{"formula": "CH2C(O)O adsorbed on Ir(111)", "xc": "rev-vdW-DF2", "closest C(ads)–Ir(surf) contact [angstrom]": 2.16, "closest O(ads)–Ir(surf) contact [angstrom]": 2.08, "r(C–H) within the adsorbate [angstrom]": 1.09, "adsorbate C–C bond length [angstrom]": 1.46, "r(C–O) within the adsorbate [angstrom]": 1.31}
{"formula": "zinc blende AlN co-doped with 6.25% Zn and 2.08% Mo on the cation sites", "case": "unstressed, disorder represented by a single Al44Zn3MoN48 quasirandom cell", "xc": "r²SCAN", "remark": "not checked against measurements", "lattice constant a [angstrom]": 4.392}
{"formula": "(10-10) surface of cobalt", "xc": "r2SCAN+rVV10", "work function Φ [eV]": 4.82}
{"formula": "HCl at the OH-terminated 4H-SiC(0001) surface, one OH per topmost Si", "case": "non-dissociative adsorption, θ = 1.02 nm⁻²", "xc": "CCSD(T)-corrected RPA+rSE//r2SCAN+rVV10", "remark": "not checked against measurements; an idealized termination", "adsorption energy (negative if bound) [eV]": -0.26}
{"formula": "a-SiO2/a-InGaZnO4 stack", "case": "O atom (bonded to 1 H at 1.02 Å, 1 Si at 1.67 Å and 1 In at 2.14 Å; bonded to the added H; 1.3 Å into the amorphous SiO2 from the interface) at an O vacancy with added 2 H (charge +4; 0.8 Å into the amorphous SiO2 from the interface) in a stack", "xc": "HSE06 ΔSCF", "remark": "atoms' shifts narrowly missed their lab check; one small model of the interface; includes a wider rearrangement of the stack; the passivant doesn't stay bonded at the defect; includes this model's interface dipole", "O 1s core-level shift with respect to the mean binding energy in the interior of a-InGaZnO4 without the defect [eV]": 4.18}
{"formula": "MoOI3 adsorbed on Mo(110) precovered with 8.0 O per nm²", "case": "1.12 nm² cell", "xc": "rev-vdW-DF2", "remark": "the layer rearranges into a higher form than its reference, and a lower one may exist", "adsorbate net charge from Bader charge analysis [e]": -1.30, "adsorption-induced work function change [eV]": -0.47, "highest harmonic vibrational frequency of the adsorbate [cm⁻¹]": 511}
{"formula": "Al", "sg": "Fm-3m", "case": "Sb substituting for Al at the (111) coherent twin boundary", "xc": "PBEsol on rescaled r2SCAN geometries (VASP)", "remark": "not checked against measurements", "E_seg at the site nearest the fault plane, negative for binding [eV]": -0.103}
{"formula": "Ag-doped Ta(110) (one substitutional dopant, site 4.6 Å below the surface)", "xc": "rev-vdW-DF2", "remark": "this method missed its lab check on pure metals", "E_sub (Ag replacing Ta, solid Ag and Ta as references) [eV]": 0.66}
{"formula": "gas-phase reaction SiH3(OH) → SiH3 + OH", "xc": "ωB97M-V//PBE0-D3(BJ)", "remark": "not checked against measurements", "bond-breaking enthalpy at 298 K [kJ mol⁻¹]": 514.6, "free energy change ΔG for the reaction at 298 K, 1 bar [kJ mol⁻¹]": 472, "free energy change ΔG for the reaction at 500 K, 1 bar [kJ mol⁻¹]": 443, "free energy change ΔG for the reaction at 700 K, 1 bar [kJ mol⁻¹]": 413}
{"formula": "complex formation step NH3 + [Fe(NH3)2(H2O)4]³⁺ ⇌ [Fe(NH3)3(H2O)3]³⁺ + H2O in aqueous medium", "xc": "ωB97M-V/SMD//B3LYP-D4 with 12 explicit outer waters", "remark": "this method missed its lab check; the method's mean absolute error on like measurements is 1.8 log units", "log10 of the stability constant at 25 °C": 2.1, "standard-state reaction Gibbs free energy (25 °C) [kJ mol⁻¹]": -12.0}
{"formula": "BaCuAs", "sg": "P6_3/mmc", "case": "DFT-r2SCAN optimised crystal structure", "xc": "PBEsol + Boltzmann transport with a constant mean free path", "remark": "not checked against measurements; without dispersion, so weakly bound layers or chains may lie too far apart; it has a gap, or nearly one, in some functional, so may be no metal", "transverse Lorentz-force magnetoresistance Δρ/ρ (mean over three axes, B × MFP = 100 T nm) [%]": 1.6, "transverse Lorentz-force magnetoresistance Δρ/ρ (mean over three axes, B × MFP = 1000 T nm) [%]": 110, "orbital Δρ∥/ρ0 averaged over three axes at Bℓ = 100 T·nm [%]": 0.061, "orbital Δρ∥/ρ0 averaged over three axes at Bℓ = 1000 T·nm [%]": 1.7}
{"formula": "quartz (SiO2)", "sg": "P3_221", "case": "vacancy–sulfur complex (V_Si–S_O), charge 0, atom: S with 2 O at 1.62 Å and 1 Si at 2.47 Å, part of the defect", "xc": "HSE06 ΔSCF on r2SCAN geometries", "remark": "such values missed their lab check, which had only other elements", "S 2p XPS chemical shift vs. S on the O site (q = 0) [eV]": 4.46}
{"formula": "monoclinic HfO2", "sg": "P2_1/c", "case": "lithium incorporated on the hafnium sublattice (Li_Hf), lowest formation energy configuration for each q", "xc": "DD-r2SCAN", "remark": "not checked against measurements", "lowest principal value of the elastic dipole tensor for q = -3, EF = E_VBM (positive = expansive) [eV]": 1.9, "intermediate principal component of the defect elastic dipole in charge state -3, Fermi energy at the valence-band maximum, positive for a defect that expands the host [eV]": 4.3, "P_max(q = -3, EF = E_VBM), largest eigenvalue of the elastic dipole tensor (positive = expansion) [eV]": 16.6}
{"formula": "N_O defect in a-In-Ga-Zn-O with a cation ratio of In:Ga:Zn = 2:2:1", "case": "O site originally coordinated by three In (2.12, 2.19, 2.25 Å) and one Zn (2.13 Å)", "xc": "HSE", "remark": "a learned potential made the glass; not checked against measurements, and a related check on crystals missed; the RPA puts such levels lower in energy; one site in one model", "trap depth Ec − Et (+/−) [eV]": 0.82}
{"formula": "atomic H adsorbed on Si-terminated C49-TiSi2(021) (axes a < c < b)", "xc": "optB88-vdW//rev-vdW-DF2", "remark": "the same calculation in rev-vdW-DF2 missed its lab check", "ΔE_form, H2(g) reference [eV]": -0.39}
{"formula": "diamond (C)", "case": "substitutional fluorine atom (F_C), charge 0, spin 3/2, about C3v symmetry, nucleus: F with 1 C at 1.35 Å, part of the defect, 2.02 Å from the atom with the most spin", "xc": "HSE", "remark": "a state with opposed spins is lower; not HSE06's ground state; in a test radical the isotropic part was over 25% off the all-electron value", "isotropic part of the fluorine-19 hyperfine coupling [MHz]": 969, "anisotropic hf coupling A_aniso of ¹⁹F (A∥ = A_iso + 2A_aniso) [MHz]": -30.1}
{"formula": "low-density amorphous structure of InGaZnO4 at 5.53 grams per cubic centimetre", "case": "O atom (bonded to 1 In and 3 Zn at 1.98 to 2.05 Å), non-defective cell, melt-quench realization 8", "xc": "r²SCAN", "remark": "such values missed their lab check; a learned potential made the glass; the sign means little, as η is near 1", "¹⁷O quadrupolar coupling constant C_Q [MHz]": 3.05, "quadrupolar asymmetry": 0.99}
{"formula": "polar Pca2₁ Hf0.5Zr0.5O2 containing Ca on 3.12% of cation sites together with compensating O-site vacancies on 1.56% of O sites", "case": "coherent with the (111) plane of the polar phase at -2% biaxial strain, in its own most stable orientation, one SQS supercell (Zr16Hf15CaO63)", "xc": "r2SCAN+rVV10", "remark": "not checked against measurements", "shortest pseudocubic lattice parameter [angstrom]": 5.014, "intermediate pseudo-cubic cell parameter [angstrom]": 5.053, "longest pseudocubic lattice parameter [angstrom]": 5.207}
{"formula": "Ca-Zr co-doped wurtzite AlN with 16.7% Ca and 16.7% Zr on the cation sites", "case": "(0001) film, +2% biaxial strain, one Al32Ca8Zr8N48 SQS", "xc": "r2SCAN+rVV10", "cell volume per cation [Å3]": 24.79, "c/a ratio": 1.493, "mean dimensionless internal parameter, u": 0.3999, "average biaxial film stress σf (compressive negative) [GPa]": 5.2}
{"formula": "MgO", "sg": "Fm-3m", "case": "shear plane (001), shear direction [110], remaining stresses zero", "xc": "r²SCAN", "remark": "this method missed its lab check", "ideal shear strength (first maximum of the true stress) [GPa]": 25.6, "ideal-strength-to-shear-modulus ratio": 0.161}
{"formula": "otherwise H-saturated Si(110)", "case": "reaction F* + H* → HF(g) (recombinative desorption) at two bonded surface atoms (Ge-F and Ge-H), A = 1.25 nm² per surface cell", "xc": "HSE06-D3(BJ)//r2SCAN+rVV10", "remark": "r2SCAN+rVV10 missed its lab check on barriers", "forward activation energy [eV]": 2.18, "barrier for the back reaction of the adsorbed products [eV]": 0.66}
{"formula": "aqueous speciation reaction [Hf(OH)4(H2O)2] + H3PO4 = [Hf(HPO4)(OH)2(H2O)3] + H2O", "case": "ligand, in any protonation state: phosphate", "xc": "ωB97M-V/SMD//B3LYP-D4 with 12 explicit outer waters", "remark": "not checked against measurements, and ωB97M-V/SMD's mean absolute error on binding constants is 1.8 log units", "log10 equilibrium constant (25 °C)": 9.5, "standard-state reaction Gibbs free energy (25 °C) [kJ mol⁻¹]": -54.1}
{"formula": "Zn-Sn co-doped wurtzite GaN with 4.17% Zn and 4.17% Sn on the cation sites", "case": "zero external stress, random alloy modelled by one Ga44Zn2Sn2N48 SQS, no domain walls", "xc": "r²SCAN", "remark": "not checked against measurements", "piezoelectric coefficient e33 [C/m2]": 0.77, "piezoelectric coefficient e31 [C/m2]": -0.42, "piezoelectric coefficient e15 [C/m2]": -0.29, "clamped-film piezoelectric coefficient e31,f [C/m2]": -0.61}
{"formula": "Pt(111)/w-Al0.67Sc0.33N(0001)/Pt(111) capacitor in short circuit", "case": "8 cation planes thick, ordered alloy with zigzag chains of the rarer cation, fcc Pt strained to fit the film, abrupt single-domain model, with Al in place of all the outermost cations at its top interface, polarized toward the top interface", "xc": "RPBE on r2SCAN+rVV10 geometries", "remark": "not checked against measurements", "internal electric field along the film normal (positive along the polarization) [MV/cm]": 0.9}